Simulation summary

At the MACE-MPA-0 (machine-learned potential) level, HfNbV2O8 (C2/m) shows a V/N of 11.7 Å3/atom.

According to EAM (force field), W4Ni3 (Fmm2) (remark: doubtful: it relaxed to a cell whose proportions differ from the given one's by over 8%) has a V/N of 14.4 Å3/atom.